Computed values

Formula & Space group & System & Method & Remark & Result \\
\hline
tetragonal Mn₃FeAl₄ & P4/mmm & - & vdW-DF2 & - & mean density of states in a window of roughly ±0.4 eV centred on EF 0.816 states/eV per atom; spin polarization near the Fermi level -41.80 %; largest local spin magnetic moment μ_spin 2.095 μB \\
Ba2Au4Ga3Sn & C222 & Ni substituting for Au (site 2 of 3), 1 in 12 & GGA-PBEsol & - & mean density of states in a window of roughly ±0.4 eV centred on EF 0.488 states/eV per atom \\
tetragonal Sr₂MgRhO₆ & I4/m & neutral vacancy on the Sr sublattice (V_Sr), supercell size: 30 atoms & vdW-DF-C09 & not the ground state & mean density of states in a window of roughly ±0.4 eV centred on EF 0.754 states/eV per atom \\
tetragonal Th₂NSbO(100) surface & I-4m2 & slab thickness = 6.0 Å & LDA & - & workfunction 2.8 eV \\
WMo & P4/nmm & (100) surface, 4.4 Å film & r²SCAN & - & workfunction 4.5 eV \\
tetragonal Ca₄MgGa₃ & P4/mmm & neutral vacancy on the Ga sublattice (V_Ga) (site 3 of 3), 32-atom supercell, referenced to the pure elements & r²SCAN & - & E_f 1.0 eV \\
orthorhombic Hf₄CN & Cmmm & - & HSE06 & doubtful: it includes the strain energy of another functional's geometry & enthalpy of formation -1.1 eV per atom \\
trigonal SrMgZn₂Ge₂ & P-3m1 & - & r²SCAN & - & mean density of states in a window of roughly ±0.2 eV centred on EF 0.118 states/eV per atom \\
monoclinic TaMoS₂Te₂ & Pm & isolated sheet, 3 monolayers & r²SCAN & - & calculated band gap Eg 0.0 eV \\
monoclinic LaTaN₂O & P2₁/m & - & GGA-PBEsol & doubtful & hole effective mass mh* harmonically averaged over directions 1.018 mₑ \\
orthorhombic Fe₂Pt & Pnma & neutral vacancy on the Pt sublattice (V_Pt), supercell size: 24 atoms, chemical potential limit: Fe-rich & GGA-PBEsol & - & E_f 2.4 eV \\
CaFe₂SiP & - & thin film exposing the (100) face, approximately 8 Å thick, with Ba on the outermost Ca sites & GGA-PBEsol & - & average nearest-neighbour interatomic distance 2.363 angstrom; height difference Δz between the highest and lowest atoms 6.829 angstrom; distance from a substituted site to the nearest host atom in the film 3.214 angstrom \\
CoNiB & Fdd2 & (010) surface, 6.9 Å film & r²SCAN & - & mean density of states in a window of roughly ±0.2 eV centred on EF 0.882 states/eV per atom \\
CdSnGe2O6 & C2/c & (001) surface, 5.3 Å film & HSE06 & doubtful: it includes the strain energy of another functional's geometry & surface energy σ 0.3 J m-2 \\
NbV2W3Mo6 & Cmmm & - & GGA-PBEsol & without LO-TO splitting & highest optical phonon frequency at Γ 269 cm^-1 \\
Cu2CdSiSe4 & Pmn21 & Ta substituting for Cd, 1 in 4 & r²SCAN & - & net μ_spin per cell 1.072 μB; largest local spin magnetic moment μ_spin 0.696 μB \\